Q: What does PBEsol give for orthorhombic CuNb2Si2 [Immm]?
A: The electronic DOS in a window of about ±0.2 eV centered on the Fermi energy is 0.449 states/eV per atom, the Voigt–Reuss–Hill shear modulus is 109.9 GPa, the aggregate Young's modulus Y (VRH) is 278.3 GPa, the direction-averaged Drude plasma frequency is 4.124 eV, the direction-averaged resistivity scaling figure of merit (ρ_0λ) is 14.08 10⁻¹⁶ Ω m² and the ν (Hill average) is 0.267.

Q: What does vdW-DF-cx give for LuZr3 [P4/mmm]?
A: The formation enthalpy is 0.07 eV per atom.

Task: estimate the PBEsol result for KBrF [I4/mmm].
Answer: average high-frequency dielectric constant 2.854, long-wavelength index of refraction (isotropic average) 1.689 and n_e − n_o 0.431

Q: What does HSE12+SOC give for orthorhombic CrNb5 [Cmmm]?
A: The cell volume per atom is 16.8 A^3/atom.

Task: estimate the PBEsol result for LaYO3 [P21/m].
Answer: softest optical mode frequency at q = 0 (negative if unstable) 95.22 cm-1, average high-frequency dielectric constant 3.823 and long-wavelength index of refraction (isotropic average) 1.955

Task: estimate the r2SCAN result for monoclinic Co3Ag3SeS5 [Cm].
Answer: formation enthalpy -0.40 eV per atom

Q: What does PBEsol give for hexagonal Ti3N [P6_322]?
A: The elastic modulus C33 is 317.9 GPa, the elastic modulus C44 is 75.95 GPa, the ν (Hill average) is 0.305, the v_L (polycrystal) is 7.465 km s⁻¹, the polycrystalline transverse sound velocity is 3.956 km s⁻¹ and the Debye temperature derived from elastic moduli is 553.4 K.

Q: What does MACE-MPA-0 (machine-learned potential) give for cubic BiNa3S4 [I-43m]?
A: The formation enthalpy is -0.61 eV per atom.

Task: estimate the GW (G0W0 from PBEsol) result for NaBaP [P-62m].
Answer: calculated band gap 1.52 eV

Task: estimate the r2SCAN result for tetragonal Co2ScBSi [I4mm].
Answer: a-axis lattice constant 3.617 angstrom, lattice parameter c 8.870 angstrom, crystallographic density D_x 5.775 g/cc and average distance from each atom to its closest neighbor 2.214 angstrom

Q: What does r2SCAN give for orthorhombic Nb8TiHf [Cmmm] (+1.5% biaxial strain in the (010) plane)?
A: The cell volume per atom is 18.4 A^3/atom.

Task: estimate the HSE06 result for tetragonal GaMoTa2 [P4/mmm].
Answer: calculated band gap 0.00 eV

Task: estimate the PBEsol result for MgCu2-type Al2Ca.
Answer: ρ(300 K) 10.3 uOhm cm

Task: estimate the rVV10 result for triclinic IBrCl2 [P-1] (at 4 GPa).
Answer: cell volume per atom 26.7 A^3/atom

Task: estimate the MACE-MPA-0 (machine-learned potential) result for InVO4 [I41/a].
Answer: softest optical mode frequency at q = 0 (negative if unstable) 107.3 cm-1

Task: estimate the r2SCAN result for GaAl2PAs2 [P3m1] (at 2 GPa).
Answer: a-axis lattice constant 3.933 angstrom, lattice parameter c 9.625 angstrom, crystallographic density D_x 3.922 g/cc, average distance from each atom to its closest neighbor 2.393 angstrom, shortest Ga–X distance (X in the first shell) 2.420 angstrom and first-shell Ga bond distance (max.) 2.431 angstrom